Relaxed structures from a DFT study of a Si vacancy near the interface of Si2N2O on Si(001)

They can include metastable forms and reference structures, such as a clean host or a free molecule. Learned potentials proposed many of the starting structures, and made any amorphous part.

A periodic cell (H8N50O25Si160), relaxed in r2SCAN:
243
Lattice="11.5491 0 0 0 11.5491 0 -0.0578 0.2343 28.0609" pbc="T T T"
O 7.336 7.49 0.105
N 11.32 0.243 0.175
N 3.491 3.337 0.373
Si 9.489 3.923 0.734
Si 6.526 11.501 0.685
Si 1.373 0.344 0.908
Si 5.876 7.64 0.879
Si 1.368 7.768 0.926
Si 9.693 0.109 0.995
Si 5.086 3.703 0.954
Si 10.476 7.81 1.02
Si 2.066 4.027 1.156
Si 9.619 5.874 2.113
Si 5.951 9.656 2.118
Si 1.891 9.815 2.065
Si 5.795 1.821 2.152
Si 5.573 5.721 2.219
Si 9.516 2.071 2.272
Si 9.751 9.685 2.27
Si 1.661 2.094 2.441
Si 1.924 5.979 2.4
Si 3.889 9.766 3.419
Si 7.638 5.822 3.483
Si 3.784 1.933 3.551
Si 7.619 2 3.627
Si 11.47 5.78 3.638
Si 7.778 9.629 3.593
Si 0.083 9.755 3.645
Si 3.826 5.93 3.748
Si 11.347 2.049 3.774
Si 3.815 0.048 4.943
Si 7.666 3.948 4.945
Si 7.677 7.717 4.947
Si 7.691 11.588 4.947
Si 11.498 0.08 5.048
Si 3.819 3.893 4.968
Si 11.523 7.775 4.957
Si 3.857 7.906 4.971
Si 11.459 3.949 5.095
Si 5.757 0.06 6.308
Si 5.761 3.92 6.335
Si 1.905 7.802 6.33
Si 9.593 7.762 6.345
Si 1.9 0.075 6.352
Si 1.882 3.929 6.365
Si 9.532 3.943 6.402
Si 5.772 7.811 6.351
Si 9.568 11.596 6.381
Si 1.926 2.001 7.712
Si 5.825 1.974 7.709
Si 9.59 1.989 7.728
Si 5.711 5.849 7.693
Si 1.846 5.881 7.724
Si 1.867 9.704 7.729
Si 5.775 9.731 7.729
Si 9.568 9.684 7.748
Si 9.556 5.86 7.75
Si 3.875 2.027 9.03
Si 3.776 5.823 9.05
Si -0.016 2.034 9.06
Si 7.626 5.808 9.088
Si 3.823 9.721 9.057
Si 7.669 9.7 9.15
Si 11.497 9.723 9.122
Si 7.739 1.899 9.17
Si 11.446 5.932 9.157
Si 0.057 0.133 10.445
Si 3.94 0.132 10.392
Si -0.019 3.946 10.442
Si 7.544 7.731 10.429
Si 3.703 7.758 10.354
Si 3.812 3.909 10.45
Si 7.66 3.865 10.46
Si 11.301 7.882 10.6
Si 7.87 11.532 10.659
Si 2.026 0.214 11.731
Si 5.591 7.679 11.713
Si 1.812 7.825 11.748
Si 5.728 3.848 11.826
Si 1.888 3.938 11.845
Si 9.608 3.901 11.792
Si 5.814 11.622 11.834
Si 9.23 7.922 12.043
Si 9.946 11.499 12.099
Si 5.695 9.602 13.009
Si 1.891 9.821 12.98
Si 5.714 5.781 13.143
Si 9.495 5.848 13.111
Si 1.873 5.917 13.136
Si 9.732 2.01 13.231
Si 1.925 2.037 13.284
Si 5.76 1.975 13.287
Si 7.826 9.228 13.932
Si 11.365 10.141 14.012
Si 11.433 6.085 14.392
Si 3.764 9.704 14.36
Si 7.789 1.838 14.533
Si 7.636 5.655 14.524
Si 3.81 5.805 14.515
Si 3.822 1.995 14.726
Si 0.016 2.142 14.737
Si 7.82 11.143 15.381
Si 11.407 8.22 15.473
Si 7.588 7.663 15.71
Si 3.742 7.808 15.717
Si 7.832 3.777 15.94
Si -0.006 4.284 15.859
Si 3.864 11.446 15.914
Si 11.475 11.563 15.904
Si 3.799 4.019 16.095
Si 5.959 10.64 16.791
Si 9.539 8.227 16.87
Si 1.783 7.94 17.009
Si 5.642 8.152 17.026
Si 9.405 11.1 17.118
Si 5.886 3.655 17.218
Si 1.86 11.132 17.222
Si 9.74 4.413 17.347
Si 1.788 4.691 17.315
O 9.22 0.993 17.935
N 1.626 6.376 17.976
N 1.872 9.479 17.952
N 9.101 9.594 18.028
N 6.06 2.178 18.252
H 10.137 3.354 18.304
Si 9.788 6.601 18.445
O 5.33 7.261 18.41
O 1.504 3.544 18.482
N 1.943 0.69 18.569
N 6.301 4.682 18.613
Si 6.191 0.475 18.658
N 8.271 7.175 19.059
Si 8.846 1.448 19.441
Si 1.735 2.231 19.397
Si 5.504 5.976 19.408
Si 6.628 3.249 19.49
Si 8.304 8.865 19.46
N 4.869 11.197 19.508
N 11.015 7.08 19.64
Si 3.336 0.363 19.664
Si 1.109 6.596 19.66
Si 1.657 9.484 19.666
N 7.504 0.464 19.846
N 8.233 3.004 19.932
H 7.914 6.682 19.872
O 6.815 9.385 19.914
N 3.379 2.064 19.951
N 4.103 5.149 19.984
O 0.085 9.688 20.037
N 2.108 7.938 20.32
O 10.133 1.171 20.388
N 2.542 10.656 20.58
Si 4.113 3.426 20.656
Si 10.844 8.431 20.719
Si 5.503 10.018 20.705
O 5.706 3.13 20.839
N 1.333 5.34 20.754
O 6.274 6.479 20.814
N 0.806 2.505 20.913
N 9.224 8.813 20.932
Si 2.991 5.49 21.227
N 4.726 8.597 21.408
Si 7.478 0.346 21.564
Si 10.842 2.067 21.553
Si 8.429 3.272 21.645
O 10.041 3.496 21.746
Si 1.323 3.925 21.765
Si 3.074 8.146 21.792
N 3.041 3.895 21.859
N 5.996 11.159 21.945
H 7.699 4.455 22.081
Si 5.905 7.458 22.09
O -0.031 8.212 22.185
Si 2.419 10.8 22.259
N 8.687 10.991 22.332
N 8.026 1.783 22.459
N 3.045 6.598 22.505
Si 8.673 9.307 22.475
O 3.598 0.203 22.727
N 7.163 8.48 22.738
O 1.066 11.441 22.816
N 2.589 9.279 22.969
Si 5.125 0.341 23.204
N 10.738 1.43 23.184
Si 9.119 0.733 23.393
N 5.155 2.054 23.376
H 6.031 2.557 23.411
N 0.791 4.283 23.423
N 5.371 6.399 23.457
H 6.79 8.792 23.636
Si 11.088 8.094 23.746
Si 0.796 1.096 23.873
O 7.931 6.061 23.87
N 10.516 6.518 23.942
N 9.723 9.147 23.912
N 2.181 2.139 23.955
Si 3.762 5.989 23.983
Si 3.857 2.618 24.296
N 3.479 4.329 24.432
Si 11.304 5.119 24.421
Si 6.509 5.985 24.616
Si 2.194 9.377 24.629
Si 1.872 3.694 24.663
Si 9.195 5.958 24.829
N 0.875 8.237 24.841
N 5.411 11.374 24.802
H 1.785 10.718 24.928
N 8.515 11.592 24.901
N 9.863 4.369 25.022
H 5.246 10.423 25.103
O 6.52 4.494 25.254
Si 9.195 10.057 25.279
O 0.541 0.726 25.436
N 3.199 6.802 25.406
O 3.447 9.312 25.735
O 6.419 7.144 25.767
N 0.662 5.549 25.872
Si 1.502 7.002 25.876
N 4.112 2.084 25.967
Si 5.409 0.987 26.067
N 6.852 1.973 26.147
O 8.067 9.213 26.111
O 8.898 6.704 26.244
N 9.784 1.758 26.335
N 1.623 3.258 26.338
O 10.398 10.507 26.29
Si 8.248 1 26.373
Si 10.967 0.494 26.547
Si 9.752 3.453 26.455
Si 6.862 3.638 26.616
Si 7.683 7.727 26.607
Si 3.542 7.96 26.652
Si 2.93 2.445 27.149
Si 0.789 4.438 27.263
N 8.361 3.901 27.377
N 1.979 7.684 27.399
O 5.44 11.675 27.462
O 5.777 4.233 27.616
N 10.779 4.004 27.705
O 4.7 8.035 27.743
H 10.014 8.18 27.668
O 2.391 1.028 27.798
N 8.129 0.306 28.014

A periodic cell (H8N50O25Si160, charge -4), relaxed in r2SCAN:
243
Lattice="11.5491 0 0 0 11.5491 0 -0.0578 0.2343 28.0609" pbc="T T T"
O 7.341 7.491 0.103
N 11.331 0.247 0.169
N 3.499 3.355 0.347
Si 6.561 11.511 0.709
Si 9.502 3.925 0.753
Si 1.383 0.347 0.925
Si 5.881 7.649 0.9
Si 1.356 7.783 0.928
Si 9.706 0.117 1.008
Si 5.099 3.696 0.959
Si 10.472 7.826 1.02
Si 2.08 4.036 1.161
Si 5.797 1.806 2.126
Si 9.622 5.887 2.111
Si 5.951 9.676 2.12
Si 1.894 9.826 2.061
Si 5.579 5.721 2.214
Si 9.527 2.085 2.279
Si 9.75 9.697 2.282
Si 1.663 2.108 2.441
Si 1.912 5.998 2.389
Si 3.893 9.786 3.403
Si 3.796 1.986 3.523
Si 7.638 5.839 3.479
Si 7.613 2.03 3.607
Si 11.469 5.817 3.646
Si 7.775 9.644 3.603
Si 3.817 5.958 3.726
Si 0.088 9.774 3.651
Si 11.357 2.095 3.787
Si 3.804 0.092 4.905
Si 7.694 0.074 4.933
Si 3.771 3.931 4.946
Si 11.504 0.115 5.042
Si 7.69 3.978 4.952
Si 7.689 7.728 4.96
Si 11.527 7.804 4.984
Si 3.837 7.928 4.955
Si 11.465 4 5.12
Si 1.911 0.124 6.342
Si 5.744 0.081 6.273
Si 5.725 3.964 6.263
Si 1.914 7.82 6.348
Si 5.752 7.814 6.321
Si 9.57 0.089 6.371
Si 1.889 4.05 6.4
Si 9.598 7.778 6.372
Si 9.551 4.066 6.452
Si 5.748 2.03 7.626
Si 1.884 2.075 7.676
Si 9.596 2.06 7.689
Si 5.701 5.852 7.66
Si 5.747 9.736 7.684
Si 9.63 9.725 7.728
Si 1.823 9.752 7.704
Si 1.739 5.969 7.821
Si 9.715 5.951 7.885
Si 3.825 2.042 9.005
Si 7.656 2.017 9.022
Si 3.773 5.847 9.006
Si 7.642 5.851 9.005
Si 3.797 9.703 9.02
Si 11.52 2.13 9.067
Si 11.52 9.514 9.149
Si 7.667 9.705 9.05
Si 11.481 6.522 9.625
Si -0.014 0.093 10.278
Si 3.82 0.121 10.359
Si 7.667 0.106 10.399
Si 3.785 3.928 10.421
Si 7.664 3.92 10.411
Si 11.518 4.119 10.398
Si 3.775 7.748 10.363
Si 7.66 7.744 10.378
Si 9.801 7.537 11.365
Si 1.695 7.62 11.456
Si 1.88 0.111 11.698
Si 5.705 7.722 11.682
Si 9.647 11.597 11.689
Si 5.725 0.114 11.755
Si 1.856 3.892 11.818
Si 5.723 3.88 11.773
Si 9.618 3.864 11.771
Si 9.702 9.496 12.768
Si 1.876 9.602 12.815
Si 9.556 5.856 13.011
Si 5.704 9.655 12.972
Si 9.653 1.928 13.146
Si 5.739 5.811 13.103
Si 1.934 5.895 13.057
Si 1.884 1.959 13.226
Si 5.718 1.999 13.232
Si 7.737 9.472 14.101
Si 0.011 9.771 14.199
Si 11.493 5.962 14.336
Si 3.732 9.652 14.261
Si 7.681 5.747 14.447
Si 7.737 1.897 14.505
Si 3.834 5.775 14.487
Si 3.781 1.961 14.681
Si 11.515 2.008 14.662
Si 7.692 11.298 15.527
Si -0.02 7.967 15.625
Si 7.606 7.72 15.695
Si 3.777 7.78 15.688
Si 0.002 4.169 15.816
Si 7.818 3.857 15.878
Si 3.795 11.403 15.854
Si 11.446 11.446 15.883
Si 3.812 3.982 16.066
Si 5.861 10.654 16.835
Si 9.563 8.197 16.878
Si 1.853 7.847 17.045
Si 5.654 8.154 17.021
Si 9.38 11.086 17.127
Si 5.894 3.643 17.193
Si 1.834 11.084 17.213
Si 9.742 4.397 17.293
Si 1.801 4.619 17.293
O 9.293 0.976 17.982
N 1.691 6.283 18.018
N 1.91 9.429 17.969
N 9.108 9.567 18.049
N 6.086 2.163 18.255
H 10.075 3.346 18.285
Si 9.773 6.563 18.436
O 5.333 7.254 18.421
O 1.498 3.499 18.493
N 1.941 0.645 18.581
N 6.304 4.667 18.615
Si 6.169 0.461 18.676
N 8.271 7.133 19.1
Si 1.733 2.189 19.397
Si 5.509 5.961 19.4
Si 8.853 1.434 19.456
Si 6.636 3.237 19.483
Si 8.31 8.832 19.46
N 11.027 7.036 19.637
N 4.868 11.192 19.58
Si 3.326 0.328 19.678
Si 1.12 6.539 19.657
Si 1.667 9.441 19.663
N 7.505 0.451 19.858
H 7.942 6.654 19.932
O 6.828 9.364 19.948
N 3.374 2.033 19.962
N 8.237 2.989 19.953
N 4.113 5.126 19.995
O 0.094 9.648 20.037
N 2.115 7.897 20.332
O 10.124 1.156 20.431
Si 4.118 3.4 20.65
N 2.532 10.619 20.593
Si 10.855 8.388 20.709
Si 5.515 10.003 20.732
O 5.71 3.103 20.835
N 1.339 5.307 20.781
O 6.264 6.458 20.826
N 0.811 2.476 20.929
N 9.238 8.782 20.937
Si 2.999 5.463 21.235
N 4.731 8.584 21.431
Si 7.493 0.326 21.572
Si 10.848 2.055 21.574
Si 8.429 3.249 21.659
O 10.041 3.482 21.77
Si 1.34 3.892 21.777
Si 3.077 8.119 21.796
N 3.057 3.866 21.867
N 6.023 11.132 21.979
H 7.696 4.427 22.103
Si 5.911 7.441 22.098
O -0.021 8.182 22.183
Si 2.423 10.771 22.264
N 8.71 10.971 22.331
N 8.033 1.762 22.476
N 3.059 6.572 22.513
Si 8.691 9.287 22.472
N 7.18 8.456 22.745
O 3.612 11.715 22.73
O 1.078 11.424 22.829
N 2.587 9.25 22.975
Si 5.135 0.321 23.217
N 10.75 1.413 23.2
Si 9.131 0.712 23.403
N 5.158 2.034 23.376
H 6.038 2.529 23.427
N 0.801 4.255 23.431
N 5.383 6.384 23.467
Si 11.099 8.071 23.743
H 6.83 8.74 23.66
Si 0.81 1.08 23.885
O 7.944 6.046 23.868
N 10.527 6.497 23.937
N 9.738 9.128 23.91
N 2.195 2.122 23.957
Si 3.774 5.972 23.995
Si 3.869 2.599 24.312
N 3.49 4.311 24.438
Si 11.317 5.1 24.426
Si 6.525 5.969 24.621
Si 2.197 9.352 24.635
Si 1.882 3.676 24.676
Si 9.207 5.939 24.83
N 0.881 8.212 24.84
N 5.413 11.363 24.816
H 1.779 10.689 24.931
N 8.521 11.572 24.898
N 9.873 4.355 25.019
H 5.254 10.412 25.121
O 6.535 4.477 25.245
Si 9.211 10.044 25.28
O 0.563 0.708 25.444
N 3.212 6.791 25.408
O 3.457 9.297 25.727
O 6.441 7.131 25.764
N 0.679 5.53 25.865
Si 1.515 6.984 25.885
N 4.124 2.069 25.974
Si 5.426 0.976 26.086
N 6.868 1.964 26.128
O 8.081 9.194 26.097
O 8.911 6.691 26.24
N 9.802 1.75 26.299
N 1.626 3.24 26.336
O 10.424 10.498 26.269
Si 8.265 0.991 26.374
Si 9.761 3.441 26.46
Si 10.981 0.489 26.555
Si 6.874 3.624 26.622
Si 7.699 7.715 26.619
Si 3.549 7.952 26.663
Si 2.941 2.443 27.164
Si 0.802 4.423 27.276
N 8.371 3.89 27.37
N 1.986 7.682 27.392
O 5.479 11.658 27.462
O 5.775 4.223 27.597
N 10.785 3.999 27.697
O 4.723 8.037 27.727
H 10.001 8.207 27.668
O 2.398 1.024 27.795
N 8.164 0.301 27.991

A periodic cell (H8N50O25Si160, charge -3, net moment 1 μB), relaxed in r2SCAN:
243
Lattice="11.5491 0 0 0 11.5491 0 -0.0578 0.2343 28.0609" pbc="T T T"
O 7.333 7.491 0.106
N 11.317 0.227 0.173
N 3.48 3.32 0.364
Si 6.518 11.484 0.699
Si 9.488 3.905 0.752
Si 1.374 0.317 0.915
Si 5.869 7.635 0.89
Si 1.349 7.76 0.93
Si 9.69 0.089 1.007
Si 5.075 3.684 0.959
Si 10.462 7.8 1.018
Si 2.058 4.005 1.169
Si 5.786 1.792 2.144
Si 9.608 5.862 2.11
Si 5.939 9.647 2.132
Si 1.879 9.798 2.073
Si 5.556 5.706 2.206
Si 9.516 2.049 2.278
Si 9.746 9.669 2.283
Si 1.651 2.064 2.441
Si 1.902 5.97 2.387
Si 3.869 9.753 3.431
Si 3.772 1.877 3.543
Si 7.616 5.816 3.462
Si 7.609 1.97 3.618
Si 11.46 5.784 3.637
Si 7.769 9.616 3.6
Si 3.799 5.941 3.727
Si 0.076 9.74 3.664
Si 11.348 2.007 3.788
Si 3.819 3.874 4.883
Si 7.666 3.932 4.907
Si 7.676 7.696 4.939
Si 11.513 7.765 4.985
Si 3.8 7.903 4.985
Si 3.735 11.559 4.983
Si 7.697 11.572 4.961
Si 11.487 0.049 5.092
Si 11.468 3.935 5.064
Si 1.924 3.866 6.289
Si 5.737 3.937 6.26
Si 5.747 7.82 6.311
Si 5.725 11.598 6.269
Si 9.535 3.923 6.358
Si 9.57 7.811 6.353
Si 1.869 7.859 6.404
Si 9.557 11.495 6.425
Si 1.837 11.473 6.479
Si 5.754 2.006 7.617
Si 1.925 5.814 7.605
Si 5.736 5.851 7.642
Si 1.892 1.965 7.667
Si 9.6 1.966 7.671
Si 9.607 5.852 7.68
Si 5.721 9.732 7.697
Si 9.778 9.632 7.87
Si 1.533 9.608 8.067
Si 3.835 2.014 8.995
Si 7.666 2.005 9.006
Si 11.528 1.978 9.048
Si 3.818 5.832 9.009
Si 0.022 5.873 9.001
Si 7.667 5.854 9.017
Si 3.743 9.713 9
Si 7.69 9.731 8.981
Si 0.122 8.04 9.944
Si 0.066 11.447 10.136
Si 3.853 7.774 10.332
Si 7.694 7.804 10.33
Si 3.838 0.114 10.368
Si 7.705 0.103 10.384
Si 0 3.932 10.358
Si 3.82 3.911 10.402
Si 7.676 3.914 10.392
Si 9.775 7.815 11.446
Si 9.739 0.12 11.601
Si 1.868 7.799 11.576
Si 5.758 0.136 11.739
Si 1.864 0.201 11.651
Si 9.636 3.925 11.737
Si 5.766 7.735 11.68
Si 1.89 3.924 11.795
Si 5.747 3.894 11.771
Si 9.624 5.95 12.944
Si 9.666 9.683 12.853
Si 1.922 9.768 12.879
Si 1.929 5.931 13.047
Si 5.72 9.688 12.962
Si 9.687 1.976 13.108
Si 5.772 5.834 13.093
Si 1.912 2.005 13.225
Si 5.744 2.018 13.231
Si 7.716 9.558 14.145
Si 0.023 9.844 14.223
Si 11.508 6.018 14.337
Si 3.776 9.715 14.294
Si 7.733 5.81 14.403
Si 7.772 1.953 14.485
Si 3.854 5.826 14.466
Si -0.016 2.06 14.645
Si 3.804 2.011 14.681
Si -0.006 8.023 15.626
Si 7.687 11.379 15.554
Si 3.788 7.824 15.688
Si 7.623 7.769 15.687
Si 0.014 4.214 15.805
Si 7.845 3.917 15.855
Si 3.811 11.46 15.876
Si 11.454 11.509 15.899
Si 3.828 4.03 16.059
Si 9.573 8.241 16.878
Si 5.867 10.706 16.854
Si 1.863 7.885 17.049
Si 5.667 8.186 17.023
Si 9.385 11.134 17.135
Si 5.917 3.698 17.189
Si 1.838 11.124 17.224
Si 9.754 4.441 17.285
Si 1.811 4.658 17.291
O 9.302 1.019 17.993
N 1.699 6.319 18.014
N 1.913 9.465 17.97
N 9.114 9.608 18.044
N 6.1 2.209 18.244
H 10.081 3.382 18.268
Si 9.778 6.6 18.43
O 5.337 7.285 18.417
O 1.502 3.528 18.479
N 1.939 0.677 18.59
N 6.321 4.709 18.615
Si 6.167 0.505 18.689
N 8.273 7.169 19.084
Si 1.734 2.224 19.397
Si 5.514 5.995 19.402
Si 8.856 1.469 19.469
Si 6.647 3.276 19.484
Si 8.311 8.866 19.456
N 11.029 7.062 19.63
N 4.866 11.229 19.589
Si 3.323 0.359 19.689
Si 1.123 6.568 19.656
Si 1.667 9.47 19.667
N 7.503 0.489 19.863
H 7.94 6.688 19.913
O 6.827 9.396 19.94
N 3.375 2.067 19.958
N 8.245 3.025 19.96
N 4.118 5.155 19.992
O 0.093 9.671 20.041
N 2.116 7.925 20.33
O 10.123 1.181 20.443
Si 4.123 3.43 20.649
N 2.53 10.646 20.597
Si 10.853 8.409 20.71
Si 5.515 10.029 20.733
O 5.715 3.132 20.83
N 1.343 5.331 20.774
O 6.271 6.489 20.825
N 0.808 2.506 20.927
N 9.236 8.806 20.933
Si 3.003 5.489 21.232
N 4.731 8.607 21.433
Si 7.493 0.35 21.577
Si 10.848 2.082 21.584
Si 8.429 3.274 21.671
O 10.041 3.507 21.785
Si 1.343 3.918 21.776
Si 3.077 8.143 21.798
N 3.061 3.894 21.867
N 6.024 11.152 21.981
H 7.69 4.447 22.116
Si 5.91 7.462 22.102
O -0.029 8.185 22.183
Si 2.417 10.791 22.27
N 8.709 10.991 22.332
N 8.032 1.783 22.484
N 3.057 6.595 22.512
Si 8.688 9.306 22.47
N 7.179 8.473 22.748
O 3.608 11.736 22.73
O 1.072 11.442 22.834
N 2.58 9.27 22.978
Si 5.131 0.336 23.217
N 10.746 1.434 23.208
Si 9.128 0.728 23.409
N 5.156 2.049 23.383
H 6.034 2.547 23.428
N 0.8 4.274 23.429
N 5.379 6.395 23.466
Si 11.09 8.073 23.743
H 6.83 8.761 23.663
Si 0.803 1.096 23.891
O 7.934 6.048 23.873
N 10.515 6.5 23.944
N 9.733 9.137 23.907
N 2.187 2.139 23.959
Si 3.768 5.985 23.991
Si 3.86 2.612 24.31
N 3.485 4.325 24.443
Si 11.307 5.103 24.426
Si 6.514 5.971 24.624
Si 2.182 9.36 24.637
Si 1.876 3.693 24.68
Si 9.197 5.939 24.835
N 0.872 8.211 24.839
N 5.404 11.365 24.813
H 1.752 10.692 24.94
N 8.512 11.575 24.902
N 9.865 4.352 25.022
H 5.234 10.414 25.112
O 6.523 4.478 25.252
Si 9.202 10.044 25.277
O 0.55 0.721 25.449
N 3.204 6.799 25.407
O 3.439 9.307 25.734
O 6.428 7.129 25.771
N 0.673 5.525 25.868
Si 1.506 6.983 25.882
N 4.109 2.071 25.972
Si 5.406 0.974 26.081
N 6.85 1.957 26.141
O 8.074 9.192 26.097
O 8.9 6.685 26.247
N 9.781 1.742 26.322
N 1.618 3.239 26.34
O 10.411 10.495 26.272
Si 8.244 0.982 26.384
Si 9.747 3.437 26.461
Si 10.969 0.485 26.556
Si 6.859 3.62 26.623
Si 7.69 7.714 26.619
Si 3.535 7.958 26.661
Si 2.923 2.425 27.16
Si 0.788 4.417 27.278
N 8.357 3.884 27.373
N 1.975 7.675 27.394
O 5.438 11.652 27.461
O 5.761 4.207 27.606
N 10.773 3.991 27.7
O 4.71 8.039 27.727
H 10.001 8.185 27.663
O 2.385 1.001 27.787
N 8.127 0.286 28.007

A periodic cell (H8N50O25Si160, charge -3, net moment 1 μB), relaxed in r2SCAN:
243
Lattice="11.5491 0 0 0 11.5491 0 -0.0578 0.2343 28.0609" pbc="T T T"
O 7.345 7.493 0.103
N 11.332 0.249 0.172
N 3.504 3.358 0.355
Si 9.503 3.928 0.747
Si 6.55 11.516 0.704
Si 1.386 0.352 0.922
Si 5.885 7.653 0.891
Si 1.362 7.786 0.925
Si 9.708 0.121 1.008
Si 5.104 3.713 0.95
Si 10.475 7.829 1.017
Si 2.08 4.04 1.157
Si 5.814 1.837 2.14
Si 9.626 5.89 2.11
Si 5.959 9.675 2.122
Si 1.898 9.829 2.062
Si 5.581 5.731 2.216
Si 9.533 2.089 2.281
Si 9.759 9.7 2.281
Si 1.667 2.113 2.44
Si 1.916 6 2.387
Si 3.895 9.791 3.408
Si 3.799 1.985 3.529
Si 7.645 5.846 3.482
Si 7.631 2.043 3.626
Si 11.474 5.817 3.643
Si 7.785 9.65 3.604
Si 3.818 5.965 3.724
Si 0.094 9.777 3.652
Si 11.364 2.098 3.79
Si 3.813 0.094 4.909
Si 7.703 0.078 4.937
Si 3.779 3.942 4.946
Si 11.511 0.118 5.043
Si 7.704 3.992 4.964
Si 7.698 7.734 4.958
Si 11.534 7.804 4.978
Si 3.842 7.931 4.957
Si 11.473 4.004 5.119
Si 1.918 0.126 6.34
Si 5.752 0.08 6.274
Si 5.734 3.961 6.262
Si 1.917 7.826 6.35
Si 5.761 7.816 6.317
Si 9.578 0.096 6.372
Si 1.889 4.053 6.405
Si 9.607 7.785 6.373
Si 9.571 4.076 6.463
Si 5.755 2.029 7.627
Si 1.896 2.076 7.676
Si 9.599 2.065 7.691
Si 5.714 5.849 7.652
Si 5.756 9.736 7.684
Si 9.636 9.733 7.73
Si 1.828 9.758 7.706
Si 1.758 5.978 7.836
Si 9.719 5.97 7.903
Si 3.833 2.037 9.007
Si 7.661 2.017 9.024
Si 3.794 5.839 9.005
Si 7.643 5.849 9.009
Si 3.805 9.704 9.019
Si 11.527 2.132 9.057
Si 7.674 9.707 9.052
Si 11.526 9.537 9.152
Si 11.493 6.488 9.663
Si -0.014 0.102 10.277
Si 3.825 0.117 10.361
Si 7.67 0.106 10.401
Si 3.795 3.922 10.422
Si 7.668 3.916 10.415
Si -0.022 4.104 10.413
Si 3.795 7.743 10.353
Si 7.659 7.745 10.375
Si 9.794 7.53 11.362
Si 1.718 7.594 11.437
Si 1.881 0.104 11.694
Si 5.713 7.717 11.688
Si 9.65 11.594 11.688
Si 5.728 0.109 11.757
Si 1.867 3.874 11.824
Si 5.729 3.874 11.778
Si 9.62 3.853 11.777
Si 9.703 9.49 12.763
Si 1.865 9.586 12.796
Si 9.558 5.848 13.01
Si 5.706 9.651 12.972
Si 5.744 5.804 13.105
Si 1.935 5.877 13.06
Si 1.889 1.943 13.231
Si 9.655 1.918 13.152
Si 5.723 1.992 13.236
Si 7.738 9.466 14.1
Si 3.727 9.635 14.25
Si 0.01 9.761 14.194
Si 11.494 5.958 14.335
Si 7.686 5.742 14.446
Si 7.74 1.89 14.508
Si 3.838 5.771 14.486
Si -0.03 2.001 14.663
Si 3.784 1.95 14.682
Si 7.695 11.291 15.527
Si -0.018 7.962 15.625
Si 7.609 7.716 15.694
Si 3.777 7.774 15.687
Si 0.004 4.165 15.814
Si 3.791 11.388 15.846
Si 7.823 3.852 15.879
Si 11.447 11.437 15.88
Si 3.81 3.973 16.063
Si 5.86 10.65 16.83
Si 9.564 8.19 16.879
Si 1.855 7.843 17.047
Si 5.656 8.149 17.019
Si 9.382 11.08 17.128
Si 5.896 3.642 17.193
Si 1.834 11.078 17.214
Si 9.746 4.39 17.296
Si 1.8 4.617 17.296
O 9.297 0.97 17.979
N 1.691 6.28 18.017
N 1.91 9.424 17.966
N 9.111 9.561 18.044
N 6.086 2.162 18.248
H 10.084 3.334 18.28
Si 9.774 6.558 18.44
O 5.332 7.249 18.416
O 1.493 3.494 18.49
N 1.943 0.643 18.574
N 6.303 4.665 18.611
Si 6.168 0.46 18.674
N 8.272 7.129 19.098
Si 1.732 2.186 19.396
Si 5.509 5.959 19.4
Si 8.855 1.431 19.454
Si 6.637 3.234 19.481
Si 8.31 8.828 19.459
N 11.027 7.033 19.636
N 4.868 11.19 19.573
Si 3.326 0.326 19.675
Si 1.121 6.537 19.659
Si 1.667 9.439 19.663
N 7.505 0.449 19.853
N 8.239 2.987 19.947
H 7.94 6.651 19.929
O 6.827 9.362 19.939
N 3.373 2.031 19.957
N 4.113 5.123 19.994
O 0.093 9.646 20.032
N 2.114 7.896 20.33
O 10.125 1.152 20.43
Si 4.118 3.397 20.648
N 2.532 10.619 20.59
Si 10.855 8.387 20.708
Si 5.515 10.001 20.728
O 5.71 3.098 20.83
N 1.34 5.304 20.78
O 6.265 6.458 20.824
N 0.811 2.473 20.928
N 9.238 8.782 20.935
Si 3.001 5.459 21.236
N 4.731 8.582 21.428
Si 7.492 0.325 21.569
Si 10.847 2.053 21.573
Si 8.43 3.249 21.655
O 10.042 3.481 21.767
Si 1.341 3.889 21.776
Si 3.078 8.118 21.795
N 3.058 3.863 21.867
N 6.021 11.131 21.975
H 7.696 4.427 22.097
Si 5.912 7.441 22.095
O -0.021 8.184 22.182
Si 2.423 10.771 22.263
N 8.708 10.971 22.332
N 8.032 1.762 22.472
N 3.059 6.571 22.512
Si 8.69 9.287 22.471
N 7.178 8.458 22.741
O 3.611 11.716 22.729
O 1.078 11.423 22.828
N 2.588 9.25 22.973
Si 5.135 0.32 23.215
N 10.749 1.413 23.2
Si 9.129 0.713 23.401
N 5.161 2.033 23.377
H 6.039 2.532 23.415
N 0.801 4.254 23.431
N 5.384 6.385 23.466
H 6.818 8.757 23.649
Si 11.1 8.073 23.743
Si 0.809 1.079 23.884
O 7.947 6.05 23.868
N 10.529 6.499 23.938
N 9.738 9.13 23.911
N 2.196 2.121 23.96
Si 3.775 5.973 23.993
Si 3.87 2.602 24.307
N 3.49 4.312 24.437
Si 11.318 5.101 24.424
Si 6.526 5.97 24.619
Si 2.2 9.355 24.632
Si 1.883 3.675 24.674
Si 9.209 5.942 24.83
N 0.882 8.216 24.84
N 5.413 11.364 24.817
H 1.786 10.694 24.929
N 8.521 11.575 24.902
N 9.874 4.356 25.021
H 5.25 10.415 25.123
O 6.541 4.475 25.24
Si 9.209 10.045 25.28
O 0.561 0.709 25.445
N 3.212 6.791 25.409
O 3.459 9.299 25.727
O 6.439 7.126 25.769
N 0.677 5.534 25.867
Si 1.515 6.988 25.882
N 4.125 2.076 25.973
Si 5.423 0.981 26.081
N 6.867 1.966 26.136
O 8.078 9.197 26.099
O 8.914 6.693 26.241
N 9.799 1.75 26.311
N 1.63 3.244 26.339
O 10.416 10.499 26.278
Si 8.263 0.992 26.377
Si 9.762 3.443 26.46
Si 10.981 0.489 26.555
Si 6.875 3.629 26.618
Si 7.699 7.715 26.615
Si 3.55 7.954 26.659
Si 2.945 2.448 27.162
Si 0.802 4.428 27.272
N 8.372 3.892 27.373
N 1.988 7.684 27.392
O 5.465 11.671 27.468
O 5.78 4.239 27.593
N 10.788 4 27.7
O 4.721 8.042 27.73
H 10.006 8.208 27.665
O 2.405 1.031 27.801
N 8.154 0.308 28.005
